First-principles data

* substitutional C on one Si site 0.4 Å below the Si-terminated NbSi₂(101̄2) surface, relaxed C position: off-site: RPBE on rescaled rev-vdW-DF2 geometries (remark: the same calculation in rev-vdW-DF2 missed its lab check on pure metals) energy cost of replacing one silicon atom by carbon, relative to gaseous CH₄ less 2 H₂ and to solid silicon 3.19 eV, impurity segregation energy, E(this site) − E(same site type 4.1 Å deep) -1.44 eV
* Cl in place of one Si atom 4.6 Å below the Si-terminated NiSi2(111) surface: rev-vdW-DF2 (remark: this method missed its lab check on pure metals) E_f(Cl_Si) vs. HCl(g) − 0.5 H₂(g) and solid Si 2.84 eV
* W substituting for one Sc atom at a depth of 4.9 Å in Al/Sc-terminated Al₃Sc(111): BEEF-vdW on rescaled rev-vdW-DF2 geometries (remark: the same calculation in rev-vdW-DF2 missed its lab check on pure metals) energy to replace one scandium atom with tungsten using the elemental solids as reservoirs 1.91 eV
* Rh in place of one Mo atom in the top plane of the Mo(110) surface: rev-vdW-DF2 (remark: this method missed its lab check on pure metals) energy to replace one molybdenum atom with rhodium using the elemental solids as reservoirs -0.42 eV, impurity segregation energy, E(this site) − E(same site type 4.4 Å deep) -0.96 eV
* single N-for-Si substitution in the top atomic layer of the Si-terminated (112) facet of tetragonal-phase WSi₂, relaxed N position: off-site: RPBE on rescaled rev-vdW-DF2 geometries (remark: the same calculation in rev-vdW-DF2 missed its lab check on pure metals) substitutional impurity formation energy (μ_N set by gaseous NH₃ minus 3/2 H₂, μ_Si by bulk solid Si) 1.58 eV, impurity segregation energy, E(this site) − E(same site type 4.4 Å deep) -2.82 eV
* substitutional Ni at the Ta site 3.3 Å below the Si-terminated TaSi₂(101̄2) surface: r²SCAN+rVV10 on rescaled rev-vdW-DF2 geometries (remark: the same calculation in rev-vdW-DF2 missed its lab check on pure metals) substitution energy relative to bulk Ta and ferromagnetic bulk Ni 1.96 eV, impurity segregation energy, E(this site) − E(same site type 4.2 Å deep) -0.70 eV
* P in place of one Ni atom in the top plane of the ferromagnetic Ni(111) surface: BEEF-vdW on rescaled rev-vdW-DF2 geometries (remark: the same calculation in rev-vdW-DF2 missed its lab check on pure metals) energy to replace one nickel atom with phosphorus, referred to gaseous PH₃ less 3/2 H₂ and to ferromagnetic solid nickel -1.80 eV, impurity segregation energy, E(this site) − E(same site type 4.0 Å deep) -0.79 eV
* single Cl-for-Si substitution in the terminating Si plane of CoSi₂(111): RPBE on rescaled rev-vdW-DF2 geometries (remark: the same calculation in rev-vdW-DF2 missed its lab check on pure metals; the thin clean slab is slightly more stable with its upper planes slid) E_f(Cl_Si) vs. HCl(g) − 0.5 H₂(g) and solid Si 0.64 eV, impurity segregation energy, E(this site) − E(same site type 6.1 Å deep) -2.98 eV
* one Cu atom filling a single Ni vacancy 5.0 Å beneath the Ni/Si-terminated (010) facet of NiSi, lattice parameters b < a < c: BEEF-vdW on rescaled rev-vdW-DF2 geometries (remark: the same calculation in rev-vdW-DF2 missed its lab check on pure metals) E_sub (Cu from Cu(s), Ni to FM Ni(s)) 1.29 eV
* single N-for-Ru substitution in the uppermost atomic plane of Ru(101̄0), relaxed N position: off-site: r²SCAN+rVV10 on rescaled rev-vdW-DF2 geometries (remark: the same calculation in rev-vdW-DF2 missed its lab check on pure metals; metastable, as the impurity lies lower away from the site) substitutional impurity formation energy (μ_N set by gaseous NH₃ minus 3/2 H₂, μ_Ru by bulk solid Ru) 1.66 eV, impurity segregation energy, E(this site) − E(same site type 4.6 Å deep) -2.61 eV
* Ru in place of one Ir atom 4.6 Å below the stepped Ir(211) surface: r²SCAN+rVV10 on rescaled rev-vdW-DF2 geometries (remark: the same calculation in rev-vdW-DF2 missed its lab check on pure metals) energy to replace one iridium atom with ruthenium using the elemental solids as reservoirs -0.18 eV
* C_Ti in TiSi₂(131) (C54 phase, Si/Ti termination, site depth 2.8 Å), a < b < c setting, C relaxes off-site: RPBE on rescaled rev-vdW-DF2 geometries (remark: the same calculation in rev-vdW-DF2 missed its lab check on pure metals; metastable, as a structure with a displaced host atom lies over 1 eV lower) energy cost of replacing one titanium atom by carbon, relative to gaseous CH₄ less 2 H₂ and to solid titanium 6.23 eV, impurity segregation energy, E(this site) − E(same site type 4.6 Å deep) -0.24 eV